DFT results

nickel monosilicide in Pnma, substitutional-interstitial Pt-H pair (Pt on the Ni site), MnP prototype, 96 atoms in the defect-free supercell by r2SCAN => Pt–H separation in the most stable configuration found 3.38 Å